Simulation summary

When 3R-NbS2 in R3m (+1.5% shear strain between [11-20] and [1-100]) is calculated with vdW-DF3-opt2, the N(E) within ~0.2 eV of EF is 0.932 states/eV per atom, the ⟨vF⟩ is 2.290 10⁵ m/s, the strain energy is 0.773 meV atom⁻¹ and the shear stress is 0.867 GPa.